Computed values

Formula & Symmetry & System & Functional & Calculated smallest valence-to-conduction band gap at the same k-point [eV] \\
\hline
W2Mo3S2Se8 & Cm & sheet, 2 layers & optB88-vdW & 1.480 \\
Mg8SiSn3 & Pm-3m, #221 & - & DFT-HSE06 & 0.334 \\